Q: What does PBE give for SnSi2Ge3 (I-4m2) (-1.5% biaxial strain in the (001) plane)?
A: The out-of-plane strain normal to (001) is 1.100 %.

Q: What does LDA give for rock-salt molybdenum mononitride?
A: The density of states N(E) averaged over approximately EF ± 0.2 eV is 0.806 states/eV per atom and the mean Fermi velocity ⟨vF⟩ is 6.305 10⁵ m/s.

Task: estimate the r2SCAN result for ScAlSi₂O₇ (#5).
Answer: softest optical mode frequency at q = 0 (negative if unstable) 110.1 cm-1

Task: estimate the LDA result for LiF (Fm-3m) (remark: doubtful).
Answer: harmonic mean of the directional hole effective masses 2.233 m₀